First-principles data

[BLYP] antimony trisulfide, freestanding sheet, uniaxial Δa/a0 = -0.8%, with a the shortest lattice vector: electron affinity = 4.88 eV
[GGA-PBE] orthorhombic germane (#63): density of states within about 0.2 eV of the Fermi level = 0.138 states/eV per atom
[GGA-PBEsol] orthorhombic ZrGeSi2O8 (#35): calculated smallest direct gap = 2.411 eV
[GGA-PBEsol] Sr2ZrRuO6 (P4/mmm), -1.5% uniaxial strain along [001], other dimensions held (remark: doubtful): net moment = 0.03 μB/atom
[SCAN] orthorhombic Hf3GeO8 (#65) (remark: doubtful): hole mass (harmonic mean over directions) = 0.828 m_e
[PET-MAD-S 1.6 (machine-learned potential)] Cd3TeO6 (P21/c), -3% biaxial strain in the (010) plane: energy relative to the unstrained cell = 15.42 meV/atom, mean in-plane stress, positive in tension = -6.751 GPa
[GGA-PBE] rock-salt SiC (Fm-3m): elastic constant C44 = 314.5 GPa
[GGA-PBE] SnGePCl, freestanding sheet: electron affinity = 4.36 eV
[GGA-PBEsol] orthorhombic Fe2CoNiB2 (#28), +1.5% (001) biaxial strain: volume = 8.7 Å³/atom
[PET-OMAD-S (machine-learned potential)] tetragonal W2SiC (#123), same cell size and shape as Ta2SiC (remark: without LO-TO splitting): top optical phonon = 446 cm-1
[GGA-PBE] rhombohedral Co2AgCu2 (#166), -1.2% (0001) biaxial strain: strain normal to the (0001) plane = 0.821 %
[PBE+D3(BJ)] orthorhombic HfF2I2 (#65): density = 5.051 g/cm³, mean distance to the nearest neighbour = 2.334 Å, lattice constant a = 4.142 Å, lattice constant b = 18.04 Å, lattice constant c = 4.138 Å, mean distance from the I site to its first shell of neighbours = 2.730 Å
[GGA-PBE] molybdenum ditelluride, freestanding sheet, +1.5% in-plane uniaxial strain perpendicular to the shortest lattice vector: lattice constant a = 3.410 Å, lattice constant b = 6.457 Å, mean distance to the nearest neighbour = 2.739 Å, height between the outermost atoms = 4.113 Å, shortest distance from Mo to its first shell of neighbours = 2.697 Å, longest distance from Mo to its first shell of neighbours = 2.921 Å
[GGA-PBEsol] orthorhombic Ga3AlN2P2 (#35): volume = 15.2 Å³/atom
[GGA-PBE] HgZnS2 (P63mc): mean electron mass = 0.06 m_e
[SCAN] monoclinic Re2S3Se (#6): density of states within about 0.2 eV of the Fermi level = 0.259 states/eV per atom
[LDA] tetragonal Ba2ZrPbO6 (#123): calculated smallest direct gap = 2.093 eV
[GGA-PBEsol] orthorhombic AuCuAl4 (#66): lattice constant a = 5.035 Å, lattice constant b = 8.746 Å, lattice constant c = 8.627 Å, density = 6.442 g/cm³, mean distance to the nearest neighbour = 2.587 Å
[GGA-PBE] cubic BeY3PS4 (#215): volume = 22.5 Å³/atom
[GFN1-xTB (tight binding)] rhombohedral Co3NiSi4 (#146), -1.5% [1-100] uniaxial strain: volume = 11.6 Å³/atom
[GGA-PBEsol] LuScAl4O8 (C2/m), on the lattice of LuScFe4O8: mean distance to the nearest neighbour = 1.913 Å, mean distance from the Al site to its 5 nearest neighbours = 1.954 Å
[LDA] tetragonal HfSnSiGeO8 (#119): energy of formation = -2.77 eV/atom
[LDA] fluorite-type LaH2 (Fm-3m): density of states within about 0.2 eV of the Fermi level = 0.317 states/eV per atom, mean Fermi velocity = 5.078 10⁵ m/s, shear modulus (Hill average) = 32.37 GPa, Young's modulus (Hill average) = 84.09 GPa, elastic constant C11 = 94.05 GPa, elastic constant C12 = 57.58 GPa
[PET-MAD-S 1.6 (machine-learned potential)] K2TaNbO6 (P4mm), +1.5% uniaxial strain along [100]: energy relative to the unstrained cell = 2.641 meV/atom, uniaxial stress, positive in tension = 4.331 GPa